Calculated properties

Crystal, System, Method, Height of Rh above the clean surface's top atoms [Å], Displacement of Rh from the lattice site [Å], Distance from Rh to the nearest Si [Å], Bader charge of Rh [e], Largest displacement of a host atom [Å]
Rh substituting for one Ti atom 2.8 Å beneath the Si/Ti-terminated (131) surface of C54 TiSi2, axis convention a < b < c, rev-vdW-DF2, -3.00, 0.19, 2.49, -0.80, 0.37